{"compound": "3C-GaP", "system": "P_Ga center, +1 charge state, Td symmetry", "method": "PBEsol at r2SCAN's lattice", "remark": "the cell may be too small", "⟨d(P–P)⟩ over 4 P neighbors of the defect P (64-site cell, single k-point) [Å]": 2.319}